Computed values

Crystal & Case & Theory & Remark & Result \\
\hline
interstitial H in amorphous InGaZnO4 (cooled at 270 K/ps) & charge -1, with H bonded to Zn at 1.64 Å, In at 2.06 Å, and 2.58 Å from the nearest O & r2SCAN & a learned potential made the glass; this method's wavenumbers just missed their lab check & highest hydrogen mode frequency, harmonic 1523 cm^-1; Q$_B$(H) -0.48 e \\
a-SiO$_2$ (4.1 OH/nm²) & reaction [C2H3O2]* + Hf(NMe2)4 → NMe2* + [C2H3O2]Hf(NMe2)3 (Hf(NMe2)4 = tetrakis(dimethylamido)hafnium) at a full inhibitor layer of acetic acid (bound by AcOH + OH* → C2H3O2* + H2O; 3.4 per nm²), 1.45 nm² cell & rev-vdW-DF2//r2SCAN+rVV10 & not checked against measurements; from a constrained structure, not a true saddle; one patch of a glass that a learned potential made; the slab has a lower form & ΔE$_{TS}$ (vs. separated reactants) -0.64 eV; activation energy E$_a$ referenced to the adsorbed state 0.19 eV \\
a free-standing (001) film of 6 cation layers cut from tetragonal (P42/nmc) HfO2 & indexed on a 3.6 × 3.6 × 5.2 Å cell, with 2 NH3 taken up on each face per 25 Å² cell & LDA on r2SCAN+rVV10 geometries & not checked against measurements; it may have no barrier to the lower form; only metastable & γ$_{surf}$ (mean of both faces, relative to the crystal and free NH3 at 0 K) 0.20 J/m^2; formation energy relative to monoclinic P21/c bulk and gas-phase NH$_3$ at 0 K 166.1 meV per cation; binding energy per adsorbed NH$_3$ relative to the pristine film (negative for favorable binding) -1.232 eV \\
Ru(EtCp)(dmpd) adsorbed on Ru(10-11) & dmpd: 2,4-dimethylpentadienyl & detailed balance with unit sticking on optB88-vdW//rev-vdW-DF2 & the same calculation in rev-vdW-DF2 missed its lab check on binding energies & lg(k$_{des}$/s⁻¹) at T = 200 °C -1.1; lg(k$_{des}$/s⁻¹) at T = 300 °C 2.2; lg(k$_{des}$/s⁻¹) at T = 400 °C 4.5 \\